Calculated properties

Task: estimate the DFT (PBEsol) result for Tl3AuBa (space group I4mm, #107).
Answer: electrical resistivity due to phonon scattering at 300 K along the least resistive direction 32.89 micro-ohm cm, electrical resistivity anisotropy ratio (max/min) 2.42, phonon-limited electrical resistivity at 77 K from the Ziman formula 9.95 micro-ohm cm, temperature coefficient of resistivity (TCR) due to electron-phonon scattering at 300 K 0.34 % per K, electron mean free time in the Drude model at 300 K 4.8 fs and PBEsol plasma energy 5.00 eV

Task: estimate the DFT (PBEsol) result for Ni2CaGe2 (space group I4/mmm, #139).
Answer: electrical resistivity due to phonon scattering at 300 K along the least resistive direction 15.67 micro-ohm cm, electrical resistivity anisotropy ratio (max/min) 1.19, phonon-limited electrical resistivity at 77 K from the Ziman formula 3.16 micro-ohm cm, temperature coefficient of resistivity (TCR) due to electron-phonon scattering at 300 K 0.356 % per K, electron mean free time in the Drude model at 300 K 9.9 fs and PBEsol plasma energy 5.30 eV